a search for surface states (r2SCAN) predicts that ordered BaGe₁.₅Si₀.₅O₅ in Pc, #7 has a calculated surface electronic gap from a semilocal exchange-correlation functional of 4.01 eV.
a search for surface states (r2SCAN+rVV10) gives ZnAl₂Te₄ in I4̄, #82 (remark: may differ on a face or cut of like energy) a calculated surface electronic gap from a semilocal exchange-correlation functional of 1.47 eV.
a search for surface states (r2SCAN) predicts that Sc₄Sn₃O₁₂ in P1̄, #2 has a calculated surface electronic gap from a semilocal exchange-correlation functional of 3.20 eV.
a search for surface states (r2SCAN) gives WSiO₅ in C2/c, #15 a calculated surface electronic gap from a semilocal exchange-correlation functional of 2.47 eV.
a search for surface states (r2SCAN) gives TlSe-type TlInS₂ in I4/mcm, #140 a calculated surface electronic gap from a semilocal exchange-correlation functional of 1.27 eV.
a search for surface states (r2SCAN) predicts that Be₄ZrN₄ in Cmcm, #63 has a calculated surface electronic gap from a semilocal exchange-correlation functional of 2.97 eV.
a search for surface states (r2SCAN) gives AgGaSi3H2Br3 in C2/m a calculated surface electronic gap from a semilocal exchange-correlation functional of 1.74 eV.
a search for surface states (r2SCAN) predicts that thortveitite-type In₂Si₂O₇ has a calculated surface electronic gap from a semilocal exchange-correlation functional of 3.00 eV.
a search for surface states (r2SCAN+rVV10) gives MgBeTe2 in Pna21 (remark: may differ on a face or cut of like energy) a calculated surface electronic gap from a semilocal exchange-correlation functional of 2.88 eV.
a search for surface states (r2SCAN+rVV10) predicts that AgZn₂AlTe₄ in I4̄2m, #121 (remark: may differ on a face or cut of like energy) has a calculated surface electronic gap from a semilocal exchange-correlation functional of 1.62 eV.
a search for surface states (r2SCAN) gives Ca₃MgCdO₅ in Cm, #8 a calculated surface electronic gap from a semilocal exchange-correlation functional of 2.87 eV.
a search for surface states (r2SCAN) predicts that BaMg₃Ga₂Ge₂O₁₀Cl₂ in P1̄, #2 has a calculated surface electronic gap from a semilocal exchange-correlation functional of 4.44 eV.